formula & symmetry & system & theory & remark & electron affinity [eV] & lab value \\
\hline
CdHgSe$_2$(010) slab & Cm & d$_{slab}$ = 10.8 Å & HISS & - & 4.47 & - \\
Rb$_2$KAt$_3$(11$\bar{2}$0) slab & P$\bar{3}$m1 & d$_{slab}$ = 7.8 Å & DFT (PBEsol) & - & 2.23 & - \\
Si$_3$C$_2$Ge(100) slab & Pmn2$_1$ & d$_{slab}$ = 9.3 Å & HSE06 hybrid DFT & doubtful: this k-mesh is coarse for a metal & 4.59 & - \\
PtSnS(100) slab & Pca2$_1$ & d$_{slab}$ = 6.1 Å & r2SCAN meta-GGA & - & 4.59 & - \\
Sn3Se4 & C2/m & (001) surface, 12.4 Å film & r2SCAN+rVV10 & - & 4.95 & - \\
CeTeCl(100) slab & P4/nmm & d$_{slab}$ = 4.4 Å & DFT (PBEsol) & - & 4.38 & - \\
CaV$_2$O$_6$ (calcium metavanadate) & C2/c & (001) facet, d$_{slab}$ = 11.1 Å & HSE12 & - & 3.55 & - \\
GaAlSe$_3$ & - & Ga-site Sn in a sheet, 1/6 substitution & rev-vdW-DF2 & - & 5.52 & - \\
K$_2$Li$_2$HfSe$_4$(010) slab & C2/m & d$_{slab}$ = 6.0 Å & N12-SX & - & 2.02 & - \\
Y$_2$SSe$_2$(010) slab & Immm & d$_{slab}$ = 5.6 Å & r2SCAN meta-GGA & - & 3.78 & - \\
Sn$_2$HfF$_8$ & - & neutral vacancy on the F sublattice (site 3 of 3) in a sheet, 33-atom supercell & r2SCAN meta-GGA & doubtful & 3.15 & - \\
Tl$_5$BiTe$_4$ & - & (110)-oriented film, thickness ≈ 9 Å, indices referred to the ordered cell, Ag substituted for the outermost Tl & HSE06 hybrid DFT & - & 3.66 & - \\
HfSe2 & R-3m & sheet, 4 layers & SCAN+rVV10 & - & 5.12 & - \\
Cu$_2$SiS$_3$(010) slab & Fdd2 & d$_{slab}$ = 11.0 Å & DFT-LDA & doubtful: the result may owe much to the strain of another method's geometry & 4.23 & - \\
Cs$_2$MnBr$_6$(110) slab & Fm$\bar{3}$m & d$_{slab}$ = 11.2 Å & HISS & - & 6.04 & - \\
K2S2O5 & P21/m & (010) surface, 6.1 Å film & DFT-LDA & - & 2.23 & - \\
Ta$_2$Cr$_2$O$_{11}$ & R$\bar{3}$m & free-standing 2D crystal, 1 monolayer & rVV10 & - & 6.59 & - \\
TiMnO$_4$(100) slab & I$\bar{4}$m2 & d$_{slab}$ = 5.6 Å & HSE06 hybrid DFT & - & 5.62 & - \\
LiSrBi(100) slab & Pnma & d$_{slab}$ = 8.1 Å & WC & - & 3.17 & - \\
Hg$_2$Zn$_2$STe$_3$(010) slab & Cm & d$_{slab}$ = 10.8 Å & HSE06 hybrid DFT & - & 4.05 & - \\
KNaCd2Sb2 (potassium sodium cadmium antimonide) & P-3m1, No. 164 & (11-20) surface plane, slab thickness = 9.6 Å & PBEsol+D3 & - & 3.20 & - \\
GaAl$_2$BP$_4$(11$\bar{2}$0) slab & P3m1 & d$_{slab}$ = 9.2 Å & HSE06 hybrid DFT & - & 3.72 & - \\
Ba3WO6 & C2/m & (010) surface, 6.1 Å film & DFT (PBEsol) & - & 1.73 & - \\
FrNbF6 & R-3 & (11-20) surface, 12.2 Å film & r2SCAN meta-GGA & - & 3.89 & - \\
NaTaN$_2$(110) slab & I$\bar{4}$2d & d$_{slab}$ = 15.0 Å & r2SCAN meta-GGA & - & 2.65 & - \\
scheelite-type UGeO$_4$(001) slab & - & d$_{slab}$ = 8.2 Å & PBEsol+SOC & - & 4.22 & - \\
hexagonal boron nitride & - & free-standing 2D crystal, 5-layer slab & r2SCAN+rVV10 & - & 1.27 & BN (cubic, F-43m): electron affinity -0.3 eV \\
MnCr$_2$O$_8$ & - & free-standing 2D crystal & DFT (PBEsol) & - & 7.19 & - \\
HfZrVS$_6$ & R3 & free-standing 2D crystal, 1 monolayer & HSE06+D3(BJ) & doubtful & 5.92 & - \\
NaCl-type strontium sulphide(110) slab & - & d$_{slab}$ = 10.6 Å & DFT (PBEsol) & - & 2.12 & - \\
In$_3$PAs$_2$(100) slab & Imm2 & d$_{slab}$ = 8.5 Å & vdW-DF-C09 & - & 3.98 & - \\
Ga$_4$AlPSb$_4$(11$\bar{2}$0) slab & R3m & d$_{slab}$ = 8.5 Å & r2SCAN meta-GGA & - & 3.95 & - \\